DFT results

Cl-terminated Si₀.₅Ge₀.₅(100)-(2×1) (one Cl per dimer atom), surface Si atom (bonded to 3 Ge, and to O of the adsorbate; 3.3 Å below the adsorbate-free surface's top heavy atom) beside reacted RuO4 (split into O2Ru (on Ge and Si), O (on Ge and Si) and O (on Si)), surface coverage 0.82 nm⁻² by r2SCAN+rVV10 (remark: one random arrangement of the alloy; other products may be lower) => shortest Si-Ge bond distance 2.36 angstrom, maximum bond distance r_max(Si–Ge) 2.40 angstrom, d(Si–O_ads) 1.69 angstrom